Simulation summary

| compound | case | functional | remark | result |
|---|---|---|---|---|
| clean (111) surface of Pt | reaction RuCp2 → C10H9Ru* + H* (dissociative adsorption), 1.07 nm² cell | r2SCAN+rVV10 | this method missed its lab check on barriers; a barrierless path may exist; a higher saddle may lie on the way; a lower path may exist; its electronic state is in doubt; the saddle covers only a later part of the step; the saddle covers only part of the step | reverse barrier 0.46 eV |
| β-Si3N4(0001) surface with 6.0 NH2 and 6.0 NH groups per nm² | etch step (*N)2(*NH)Si(NH2) + HF(g) + NH3(g) → (*N)(*NH)SiF(NH2) + *NH + NH3(g) (HF breaking the Si-N back bond (to *N), with NH3 as the proton's relay), 1.50 nm² cell | RPBE//r2SCAN+rVV10 | r2SCAN+rVV10 missed its lab check on barriers | backward barrier from an intermediate 0.22 eV |
| normal Al-O bond in the near-interface region of Al2O3 on Si(001) | 1.8 Å into the amorphous Al2O3 from interface 1, the upper (001) face of Si against Al2O3, total charge 0, reaction: Al-O + H2O → Al-OH + H-O | RPBE | one path at one site in one model; an end point may not be fully relaxed; more than one step, with one saddle converged; not checked against measurements | reverse barrier 0.81 eV |
| hydroxylated monoclinic HfO2(-111), with 2.3 terminal OH and 2.3 bridging OH per nm² | reaction O-H* + SiH2(NEt2)2 → O-SiH2(NEt2)* + HNEt2 (first ligand exchange), 1.31 nm² cell | rev-vdW-DF2//r2SCAN+rVV10 | r2SCAN+rVV10 missed its lab check on barriers; a barrierless path may exist; a higher saddle may lie on the way; a lower path may exist; the by-product is still bonded; the reference surface relaxed to a lower form | reverse barrier from the adsorbed products 0.33 eV |
| SiO2 on Si(001) (model 3) | Si dangling bond (backed by three Si, a centre of the Pb family) near the interface, 0.9 Å into the Si from interface 1, total charge 0, reaction: Si-H + HF → Si-F + H2 | r2SCAN+rVV10 | one path at one site in one model; the products have a lower arrangement; not checked against measurements | reverse barrier 1.95 eV; total-energy change from initial to final state -0.41 eV |
| clean (0001) surface of Co | reaction F* + SiMe3* → SiMe3F (ligand's removal by a reducing agent's fragment; following SiMe3F → SiMe3* + F*; the grafted Si is bonded to three Co of the surface), 0.84 nm² cell | rev-vdW-DF2//r2SCAN+rVV10 | not checked against measurements; a lower path may exist; its electronic state is in doubt | reverse barrier from the adsorbed products 1.32 eV |
| Si(111), with one OH on each top Si atom | etch step (*Si)3Si(OH) + HCl(g) → (*Si)2SiCl(OH) + *SiH (HCl breaking the Si-Si back bond), 1.15 nm² cell | r2SCAN+rVV10 | this method missed its lab check on barriers; a higher saddle may lie on the way; a lower path may exist; the saddle covers only a later part of the step; the saddle covers only part of the step | reverse barrier 1.07 eV |
| non-crystalline Si2N2O with functional groups at areal densities of 1.7 nm⁻² (NH2), 3.4 nm⁻² (OH) and 3.4 nm⁻² (NH) | etch step (*N)(*O)2Si(NH2) + HF(g) + NH3(g) → (*N)(*O)2SiF + NH3(g) + NH3(g) (HF replacing NH2, with NH3 as the proton's relay), at the Si that starts bonded to O at 1.63, O at 1.64, N at 1.71 and N at 1.72 Å, whose 1.71 Å bond breaks, 1.18 nm² cell | rev-vdW-DF2//r2SCAN+rVV10 | r2SCAN+rVV10 missed its lab check on barriers; a higher saddle may lie on the way; its edge-sharing tetrahedra may be unusually reactive; one patch of a glass that a learned potential made; one site of one small amorphous model; the saddle covers only a later part of the step; the saddle covers only part of the step; the saddle may be that of another motion; the surface is metastable, as it has a lower form | reverse barrier from the adsorbed products 0.86 eV |
| otherwise clean InN(11-20) | reaction NH3(g) + H* → NH2* + H2(g) (exchange with a surface group; the molecule's H atom bonds to the surface group's H atom, and the rest of the molecule stays on the surface) at a surface In atom, 1.40 nm² cell | rev-vdW-DF2//r2SCAN+rVV10 | not checked against measurements; a higher saddle may lie on the way; a lower path may exist; the barrier may be largely the molecule's release from another site; the saddle covers only a later part of the step; the saddle covers only part of the step | reverse barrier from the adsorbed products 0.07 eV |
| bare Si0.5Ge0.5(100), with buckled dimers (p(2×2)) | etch step (*Ge)(*Si)(*SiI)GeI → (*Ge)(*Si)GeI2 + *Si (I moving from its neighbour; once the site has reacted with 1 I2), 1.22 nm² cell | RPBE//r2SCAN+rVV10 | r2SCAN+rVV10 missed its lab check on barriers; a higher saddle may lie on the way; one random arrangement of the alloy; other bonds change too; the product isn't quite the equation's; the saddle covers only a later part of the step; the saddle covers only part of the step | reverse barrier 0.10 eV |
| hydroxylated wurtzite ZnO(0001) with 5.6×10¹⁴ cm⁻² bridging OH groups | reaction O-H* + SnBr4 → O-SnBr3* + HBr (first ligand exchange), 1.08 nm² cell | r2SCAN+rVV10 | this method missed its lab check on barriers; a higher saddle may lie on the way; the polar slab has an unscreened field; the saddle covers only a later part of the step; the saddle covers only part of the step; the saddle may be that of another motion | reverse barrier from the adsorbed products 0.02 eV |
| clean 2×1 surface of pseudomorphic Si0.5Ge0.5(001) with the Si in-plane lattice parameter (in-plane strain −2.0%) | reaction Al (adatom) + Si (top layer) → Al (top layer) + Si (adatom) (an adatom's exchange into the top layer), 2.36 nm² cell | rev-vdW-DF2//r2SCAN+rVV10 | not checked against measurements; one random arrangement of the alloy | reverse barrier (largest rise from a minimum to a saddle) 0.64 eV |
| threefold-coordinated Ga atom with one dangling bond and three As neighbours, near the interface between HfO2 and GaAs(110) | 1.0 Å into the GaAs from interface 2, the lower (110) face of GaAs against HfO2, total charge 0, reaction: Ga• + H2O → Ga-OH + H | RPBE | one path at one site in one model; the released atom ends up bonded, not free; not checked against measurements | reverse barrier 0.57 eV |
| H-terminated Ge(100)-(2×1) (one H per dimer atom) | etch step (*Ge)Ge(OH)3 + H2O(g) + NH3(g) → *GeH + Ge(OH)4(g) + NH3(g) (H2O breaking the last Ge-Ge back bond, with NH3 as the proton's relay; once the site has reacted with 2 H2O), 1.28 nm² cell | RPBE//r2SCAN+rVV10 | r2SCAN+rVV10 missed its lab check on barriers; may include the relief of strain in an etched pit | reverse barrier from the adsorbed products 0.73 eV |
| α-cristobalite SiO2(101) with 4.9 single silanols per nm² | reaction O-Zr(NMe2)3* + N2H4 → O-Zr(NMe2)2(NHNH2)* + HNMe2 (co-reactant's ligand exchange; following O-H* + Zr(NMe2)4 → O-Zr(NMe2)3* + HNMe2; the grafted Zr is bonded to one O and one OH of the surface), 1.63 nm² cell | rev-vdW-DF2//r2SCAN+rVV10 | r2SCAN+rVV10 missed its lab check on barriers; a barrierless path may exist; other bonds change too; the starting surface has a lower form | reverse barrier from the adsorbed products 0.77 eV |
| clean TiO2 anatase (101) | reaction Ti(OiPr)4 → Ti(OiPr)3* + OiPr* (dissociative adsorption), 1.16 nm² cell | HSE06-D3(BJ)//r2SCAN+rVV10 | r2SCAN+rVV10 missed its lab check on barriers; a higher saddle may lie on the way; crowded by its periodic images; the saddle covers only a later part of the step; the saddle covers only part of the step | reverse barrier 0.25 eV |
| SiO2/Si0.5Ge0.5(001) strained to Si | Si dangling bond (backed by two Si and one Ge, a centre of the Pb family) near the interface, 0.9 Å into the Si0.5Ge0.5 from interface 1, total charge 0, reaction: Si• + NH3 → Si-NH2 + H | LC-ωPBE | one path at one site in one model; the bonds that change differ from those named; the released atom ends up bonded, not free; may include a change elsewhere in the stack; the products have a lower arrangement; not checked against measurements | reverse barrier 0.86 eV |
| bare (110) surface of rutile GeO2 | etch step *GeCl2 + HCl(g) → *GeCl2-Cl + H (on 1 O) (HCl splitting its H-Cl bond; once the site has reacted with 2 HCl), 1.07 nm² cell | RPBE//r2SCAN+rVV10 | not checked against measurements; other bonds change too; sensitive to the slab's thickness | reverse barrier 1.48 eV |
| CoCl2(10-14) | ligand transfer Cl* + Al(CH3)3 → CH3* + AlCl(CH3)2, which hands CH3 to a top Co atom (originally bonded to 5 Cl), 1.49 nm² cell | RPBE//r2SCAN+rVV10 | r2SCAN+rVV10 missed its lab check on barriers; a higher saddle may lie on the way; a lower path may exist; its electronic state is in doubt | reverse barrier from the adsorbed products 0.76 eV |
| Si dangling bond back-bonded to two Si and one O near the HfO2/Si(001) interface | 0.4 Å into the Si from interface 1, the upper (001) face of Si against HfO2, total charge 0, reaction: Si-H + H2O → Si-OH + H2 | DFT (r2SCAN) | one path at one site in one model; more than one step, with one saddle converged; not checked against measurements | reverse barrier 2.08 eV |
| pristine Cu2O(111) | etch step *Cu + *OH + HCl(g) → *Cu-Cl + H2O(g) (HCl turning OH into H2O; once the site has reacted with 1 HCl), 1.24 nm² cell | r2SCAN+rVV10 | not checked against measurements; a barrierless path may exist; a higher saddle may lie on the way; other bonds change too; the saddle covers only a later part of the step; the saddle covers only part of the step; the surface is metastable, as it has a lower form | reverse barrier from the adsorbed products 0.97 eV |
| F-terminated bixbyite In2O3(111) (3.4 F nm⁻²) | ligand transfer F* + Al(CH3)3 → CH3* + AlF(CH3)2, which hands CH3 to a top In atom (originally bonded to 3 O and 3 F; already with 2 CH3 in place of as many F; already 2.7 Å from its original site), 1.78 nm² cell | RPBE//r2SCAN+rVV10 | r2SCAN+rVV10 missed its lab check on barriers; a higher saddle may lie on the way; other bonds change too | reverse barrier from the adsorbed products 1.88 eV |
| clean AlN(000-1) surface with aluminum adatoms in a (2×2) arrangement | reaction Al(CH3)3(g) → Al(CH3)2* + CH3* (dissociative adsorption; Al(CH3)2 goes to the N rest atom and CH3 to the Al adatom) at an adatom and the nearest rest atom (bare Al and bare N), 1.00 nm² cell | RPBE//r2SCAN+rVV10 | r2SCAN+rVV10 missed its lab check on barriers; other bonds change too | reverse barrier 2.54 eV |
| bare (001) surface of monoclinic ZrO2 | etch step *ZrF3 + HF(g) → *ZrF3-F + H (on 1 F) (HF splitting its H-F bond; once the site has reacted with 3 HF), 1.07 nm² cell | HSE06-D3(BJ)//r2SCAN+rVV10 | not checked against measurements; other bonds change too; the product isn't quite the equation's; the surface is metastable, as it has a lower form | reverse barrier 0.52 eV |